r2SCAN+rVV10//rev-vdW-DF2 run on reaction Ru(Me-amd)2(CO)2* → Ru(Me-amd)2(CO)* + CO* on Ru(0001) precovered with 5.7 NH per nm², 1.59 nm² cell, Me-amd: N,N'-dimethylacetamidinate (remark: the same calculation in rev-vdW-DF2 missed its lab check on clean surfaces' barriers; the clean surface was searched harder than the layer; it binds differently on the clean surface) finished: change in apparent activation energy relative to the clean surface, both measured from the gas phase = 1.32 eV
RPBE//rev-vdW-DF2 run on decomposition of MoO2Cl2* to MoOCl2* + O* over silicon-terminated Mo3Si(110) with preadsorbed chlorine (7.4 atoms/nm²), lateral cell area: 1.35 nm² (remark: the layer rearranges into a higher form than its reference, and a lower one may exist) finished: change in apparent activation energy relative to the clean surface, both measured from the gas phase = 2.44 eV
optB88-vdW//rev-vdW-DF2 run on SiH4* dissociation to SiH3* and H* on the Mo(110) surface at a Cp precoverage of 2.3 nm⁻², lateral cell area: 1.75 nm² (remark: the same calculation in rev-vdW-DF2 missed its lab check on clean surfaces' barriers; the clean surface's value is doubtful; the clean surface's cell may differ in width) finished: change in apparent activation energy relative to the clean surface, both measured from the gas phase = -0.04 eV
rev-vdW-DF2 run on reaction Ir(CH2CHCHCH2)(Cp)* → Ir(CH2CHCCH2)(Cp)* + H* on Ir(111) precovered with 5.6 NH per nm², lateral cell area: 1.61 nm² (remark: this method missed its lab check on clean surfaces' barriers; the layer has a lower arrangement that the search missed; counts from the reactant's rearranged layer; the top may be too high, as its layer is in a higher form than the reactant's; the search may have missed a lower arrangement of the layer; it binds differently on the clean surface) finished: change in apparent activation energy relative to the clean surface, both measured from the gas phase = 0.94 eV
r2SCAN+rVV10//rev-vdW-DF2 run on reaction Si3H8* + Cl* → SiH3SiH2SiH2* + HCl* on Si-terminated MnP-type RhSi(011) (axes b < a < c) precovered with 7.6 Cl per nm², lateral cell area: 1.58 nm² (remark: the same calculation in rev-vdW-DF2 missed its lab check on clean surfaces' barriers; the layer rearranges into a higher form than its reference, and a lower one may exist; it binds differently on the clean surface; the clean surface's value is doubtful) finished: change in apparent activation energy relative to the clean surface, both measured from the gas phase = 1.72 eV
RPBE//rev-vdW-DF2 run on reaction Rh(C2H4)2(acac)* → Rh(CH3C(O)CHC(CH2)O)(C2H4)2* + H* on Rh(211) precovered with 5.6 Al per nm², 1.78 nm² cell, acac: acetylacetonate (remark: it binds differently on the clean surface) finished: change in apparent activation energy relative to the clean surface, both measured from the gas phase = 0.13 eV
r2SCAN+rVV10//rev-vdW-DF2 run on elementary step WCl6(ads) + Si(ads) → WCl5(ads) + SiCl(ads) on Si-terminated tetragonal WSi2(112) at a precoverage of 14.5 Si nm⁻², lateral cell area: 1.24 nm² (remark: the same calculation in rev-vdW-DF2 missed its lab check on clean surfaces' barriers; the surface itself rearranges; the search may have missed a lower arrangement of the layer) finished: change in apparent activation energy relative to the clean surface, both measured from the gas phase = 0.29 eV
rev-vdW-DF2 run on reaction Si2H6* → SiH3SiH2* + H* on Ru/Si-terminated CsCl-type RuSi(110) with 6.2 CO per nm² preadsorbed, lateral cell area: 0.97 nm² (remark: this method missed its lab check on clean surfaces' barriers; the saddle has no imaginary mode on a rigid slab; it binds differently on the clean surface) finished: change in apparent activation energy relative to the clean surface, both measured from the gas phase = 1.80 eV